First-principles data

Task: estimate the r²SCAN result for Ti substituting for V in V2WFe (Fm-3m) (1 in 16).
Answer: density of states within about 0.4 eV of the Fermi level 0.543 states/eV per atom